DFT results

When rocksalt ScAs (r²SCAN geometry) is calculated with HSE06 + Boltzmann transport with a constant mean free path (remark: the same calculation in r2SCAN missed its lab check; the mean Hall coefficient's sign depends on the scattering that is assumed), the 295 K ordinary Hall coeff. (low field, − for electrons, + for holes) is -7.71 ×10⁻¹⁰ m³/C.
We ran LAK + Boltzmann transport with a constant mean free path on orthorhombic Au2Al in Pnma, no. 62 (at the r2SCAN equilibrium geometry, lattice constants ordered b < a < c) (remark: the same calculation in r2SCAN missed its lab check) and found that its normal Hall coefficient at 295 K (low field along a, negative for n-type conduction) is 2.66 ×10⁻¹⁰ m³/C, its ordinary low-field Hall coefficient R_H for B ∥ b at 295 K (negative for electrons) is 0.821 ×10⁻¹⁰ m³/C, its low-field ordinary Hall coeff. (295 K, B ∥ c, n-type negative) is 4.85 ×10⁻¹⁰ m³/C and its direction-averaged ordinary low-field Hall coefficient R_H at 295 K (negative for electrons) is 2.78 ×10⁻¹⁰ m³/C.
We ran LAK + Boltzmann transport with a constant relaxation time on AgMo6S8 Chevrel phase (r²SCAN geometry) (remark: the same calculation in r2SCAN missed its lab check on Hall coefficients for a constant mean free path) and found that its normal Hall coefficient at 295 K (low field along a, negative for n-type conduction) is -2.32 ×10⁻¹⁰ m³/C, its low-field ordinary Hall coeff. (295 K, B ∥ c, n-type negative) is -1.14 ×10⁻¹⁰ m³/C and its direction-averaged ordinary low-field Hall coefficient R_H at 295 K (negative for electrons) is -1.93 ×10⁻¹⁰ m³/C.
When tetragonal TiSb2 in I4/mcm, no. 140 (r²SCAN geometry) is calculated with LAK + Boltzmann transport with a constant relaxation time (remark: the same calculation in r2SCAN missed its lab check on Hall coefficients for a constant mean free path), the normal Hall coefficient at 295 K (low field along a, negative for n-type conduction) is -60.9 ×10⁻¹⁰ m³/C, the low-field ordinary Hall coeff. (295 K, B ∥ c, n-type negative) is 37.3 ×10⁻¹⁰ m³/C and the direction-averaged ordinary low-field Hall coefficient R_H at 295 K (negative for electrons) is -28.2 ×10⁻¹⁰ m³/C.
When Ir3Ge7 in Im-3m (r2SCAN structure) is calculated with HSE06 + Boltzmann transport with a constant mean free path (remark: the same calculation in r2SCAN missed its lab check; its Fermi surface is small, so slight doping could change this greatly), the 295 K ordinary Hall coeff. (low field, − for electrons, + for holes) is 362 ×10⁻¹⁰ m³/C.
We ran LAK + Boltzmann transport with a constant relaxation time on hexagonal Y5Si3C in P63/mcm, no. 193 (r²SCAN geometry) (remark: the same calculation in r2SCAN missed its lab check on Hall coefficients for a constant mean free path; so anisotropic that a polycrystal's value can lie far from the mean) and found that its normal Hall coefficient at 295 K (low field along a, negative for n-type conduction) is 9.97 ×10⁻¹⁰ m³/C, its low-field ordinary Hall coeff. (295 K, B ∥ c, n-type negative) is -40.1 ×10⁻¹⁰ m³/C and its direction-averaged ordinary low-field Hall coefficient R_H at 295 K (negative for electrons) is -6.71 ×10⁻¹⁰ m³/C.
When tetragonal BaPtSi3 in I4mm, no. 107 (r²SCAN geometry) is calculated with r2SCAN + Boltzmann transport with a constant relaxation time (remark: this method missed its lab check on Hall coefficients for a constant mean free path), the normal Hall coefficient at 295 K (low field along a, negative for n-type conduction) is 2.09 ×10⁻¹⁰ m³/C, the low-field ordinary Hall coeff. (295 K, B ∥ c, n-type negative) is 4.94 ×10⁻¹⁰ m³/C and the direction-averaged ordinary low-field Hall coefficient R_H at 295 K (negative for electrons) is 3.04 ×10⁻¹⁰ m³/C.
When Sr3Al2Si2 in Immm (r2SCAN structure, axes a < b < c) is calculated with r2SCAN + spin-orbit coupling + Boltzmann transport with a constant relaxation time (remark: the same calculation in r2SCAN missed its lab check on Hall coefficients for a constant mean free path; a component's sign depends on the scattering that is assumed; so anisotropic that a polycrystal's value can lie far from the mean), the normal Hall coefficient at 295 K (low field along a, negative for n-type conduction) is 8.91 ×10⁻¹⁰ m³/C, the ordinary low-field Hall coefficient R_H for B ∥ b at 295 K (negative for electrons) is 0.221 ×10⁻¹⁰ m³/C, the low-field ordinary Hall coeff. (295 K, B ∥ c, n-type negative) is 5.49 ×10⁻¹⁰ m³/C and the direction-averaged ordinary low-field Hall coefficient R_H at 295 K (negative for electrons) is 4.88 ×10⁻¹⁰ m³/C.
We ran PBEsol + Boltzmann transport with a constant mean free path on cubic Ca5Pd6Ge6 in Im-3m, no. 229 (r²SCAN geometry) (remark: the same calculation in r2SCAN missed its lab check; the mean Hall coefficient's sign depends on the scattering that is assumed) and found that its 295 K ordinary Hall coeff. (low field, − for electrons, + for holes) is 3.82 ×10⁻¹⁰ m³/C.
We ran LAK + Boltzmann transport with a constant relaxation time on tetragonal LiNi2P2 in I4/mmm, no. 139 (r²SCAN geometry) (remark: the same calculation in r2SCAN missed its lab check on Hall coefficients for a constant mean free path; a component's sign depends on the scattering that is assumed) and found that its normal Hall coefficient at 295 K (low field along a, negative for n-type conduction) is -1.61 ×10⁻¹⁰ m³/C, its low-field ordinary Hall coeff. (295 K, B ∥ c, n-type negative) is -0.197 ×10⁻¹⁰ m³/C and its direction-averaged ordinary low-field Hall coefficient R_H at 295 K (negative for electrons) is -1.14 ×10⁻¹⁰ m³/C.
We ran HSE06 + Boltzmann transport with a constant relaxation time on tetragonal La7Ni16 in I-42m, no. 121 (r²SCAN geometry) (remark: the same calculation in r2SCAN missed its lab check on Hall coefficients for a constant mean free path) and found that its normal Hall coefficient at 295 K (low field along a, negative for n-type conduction) is 14.5 ×10⁻¹⁰ m³/C, its low-field ordinary Hall coeff. (295 K, B ∥ c, n-type negative) is 15.8 ×10⁻¹⁰ m³/C and its direction-averaged ordinary low-field Hall coefficient R_H at 295 K (negative for electrons) is 15.0 ×10⁻¹⁰ m³/C.
When tetragonal Ta3Be2 in P4/mbm, no. 127 (r²SCAN geometry) is calculated with PBEsol + Boltzmann transport with a constant mean free path (remark: the same calculation in r2SCAN missed its lab check), the normal Hall coefficient at 295 K (low field along a, negative for n-type conduction) is 1.06 ×10⁻¹⁰ m³/C, the low-field ordinary Hall coeff. (295 K, B ∥ c, n-type negative) is 2.94 ×10⁻¹⁰ m³/C and the direction-averaged ordinary low-field Hall coefficient R_H at 295 K (negative for electrons) is 1.69 ×10⁻¹⁰ m³/C.